Simulation summary

Task: estimate the DFT (r2SCAN) result for orthorhombic IrSc2Y (space group Pnma).
Answer: states at the Fermi level 0.94 per eV per atom

Task: estimate the r2SCAN+rVV10 result for trigonal Eu2PbS3 (space group P-3m1).
Answer: absorption of a small sphere in water (400 to 700 nm) 4.9 μm²/μm³ and absorption of a small sphere in water (700 to 1350 nm) 4.9 μm²/μm³

Q: What does DFT (r2SCAN) give for orthorhombic ordered V3Ga0.5Al0.5 (space group Amm2)?
A: The field gradient Vzz (Ga) is 1.25 ×10²¹ V/m², the field gradient's asymmetry (Ga) is 0.06, the quadrupole coupling size (Ga) is 5.18 MHz, the highest NQR line (Ga) is 2.59 MHz, the field gradient Vzz (Al) is 0.37 ×10²¹ V/m² and the field gradient's asymmetry (Al) is 0.54.

Q: What does r2SCAN+rVV10 give for orthorhombic Fe2Cs3S4 (space group Pnma)?
A: The electron density of states mass is 17 m_e, the effective density of conduction states at 300 K is 1.8e+21 per cm³, the distance to the next conduction band of its spin is 0.00 eV, the hole mass is 21 m_e, the hole density of states mass is 13 m_e and the effective density of valence states at 300 K is 1.2e+21 per cm³.